{"formula": "CH3CH(CH3)OH(a) → CH3C(CH3)OH(a) + H(a) on Ru(0001) precovered with 2.9 trimethylenemethane/nm²", "case": "1.02 nm² cell, tmm: trimethylenemethane", "xc": "rev-vdW-DF2", "C-H distance in the transition state (breaking bond) [Å]": 1.58, "magnitude of the transition state's imaginary frequency (rigid slab) [cm-1]": 944, "net Bader charge on the adsorbate in the transition state [e]": -0.14, "zero-point correction to the forward barrier [eV]": -0.16}
{"formula": "surface reaction CH2C(CH)NCCHN_ads → CH2C(C)NCCHN_ads + H_ads on CoSi2(110), Co/Si termination", "xc": "rev-vdW-DF2", "C-H distance in the transition state (breaking bond) [Å]": 1.76, "magnitude of the transition state's imaginary frequency (rigid slab) [cm-1]": 902, "net Bader charge on the adsorbate in the transition state [e]": -3.74, "zero-point correction to the forward barrier [eV]": -0.20}
{"formula": "surface reaction CH2NC(CH3)NCH_ads → CHNC(CH3)NCH_ads + H_ads on RuAl(110), Al/Ru termination", "xc": "rev-vdW-DF2", "C-H distance in the transition state (breaking bond) [Å]": 1.50, "magnitude of the transition state's imaginary frequency (rigid slab) [cm-1]": 776, "net Bader charge on the adsorbate in the transition state [e]": -1.34, "zero-point correction to the forward barrier [eV]": -0.15}
{"formula": "reaction Rh(EtCp)(cod)* → Rh(cyclo[C(CHCH3)CHCHCHCH])(cod)* + H* on Rh(211) precovered with 7.9 O per nm²", "case": "1.78 nm² cell, cod: 1,5-cyclooctadiene", "xc": "rev-vdW-DF2", "remark": "the barrier may be too high, as the path starts above the reactants' lowest state; the surface itself rearranges; the layer rearranges into a higher form than its reference, and a lower one may exist", "C-H distance in the transition state (breaking bond) [Å]": 1.53, "magnitude of the transition state's imaginary frequency (rigid slab) [cm-1]": 757, "net Bader charge on the adsorbate in the transition state [e]": 0.51, "zero-point correction to the forward barrier [eV]": -0.12}
{"formula": "the reaction Mo(N(CH3)2)4* + O* → Mo(CH3NCH2)(N(CH3)2)3* + OH* on Mo(321) precovered with 10.8 O per nm²", "case": "1.67 nm² cell", "xc": "rev-vdW-DF2", "remark": "the layer rearranges into a higher form than its reference, and a lower one may exist", "C-H distance in the transition state (breaking bond) [Å]": 1.59, "H-O distance in the transition state (forming bond) [Å]": 1.13, "magnitude of the transition state's imaginary frequency (rigid slab) [cm-1]": 848, "net Bader charge on the adsorbate in the transition state [e]": -0.83, "zero-point correction to the forward barrier [eV]": -0.17}
{"formula": "the reaction CH3C(CH2)NH2* → CH3C(CH)NH2* + H* on Al/Cu-terminated θ-CuAl2(101)", "xc": "rev-vdW-DF2", "C-H distance in the transition state (breaking bond) [Å]": 1.68, "magnitude of the transition state's imaginary frequency (rigid slab) [cm-1]": 1063, "net Bader charge on the adsorbate in the transition state [e]": -0.47, "zero-point correction to the forward barrier [eV]": -0.17}
{"formula": "MeCp* → cyclo[C(CH2)CHCHCHCH]* + H* over Ir(100)", "xc": "rev-vdW-DF2", "C-H distance in the transition state (breaking bond) [Å]": 1.31, "magnitude of the transition state's imaginary frequency (rigid slab) [cm-1]": 232, "net Bader charge on the adsorbate in the transition state [e]": -0.05, "zero-point correction to the forward barrier [eV]": -0.11}
{"formula": "surface reaction HCHO_ads → HCO_ads + H_ads on Ti5Si3(0001), Si/Ti termination", "xc": "rev-vdW-DF2", "remark": "the program warned about an electronic state", "C-H distance in the transition state (breaking bond) [Å]": 1.75, "magnitude of the transition state's imaginary frequency (rigid slab) [cm-1]": 747, "net Bader charge on the adsorbate in the transition state [e]": -1.66, "zero-point correction to the forward barrier [eV]": -0.16}
{"formula": "the reaction Ni(CH2CHCH2)(Cp)* → Ni(CH2CHCH)(Cp)* + H* on Ni-terminated δ-Ni2Si(100) (axes b < a < c) precovered with 13.4 Si per nm²", "case": "1.05 nm² cell", "xc": "rev-vdW-DF2", "remark": "the surface itself rearranges", "C-H distance in the transition state (breaking bond) [Å]": 1.59, "magnitude of the transition state's imaginary frequency (rigid slab) [cm-1]": 1340, "net Bader charge on the adsorbate in the transition state [e]": -0.89, "zero-point correction to the forward barrier [eV]": -0.20}